DFT results

Task: estimate the r²SCAN+rVV10 result for the layered Ruddlesden-Popper perovskite Ca₂SnO₄ (relaxed to zero stress) (remark: not checked against measurements).
Answer: energy relative to 1 perovskite CaSnO3 + 1 rock-salt CaO 168.9 meV per formula unit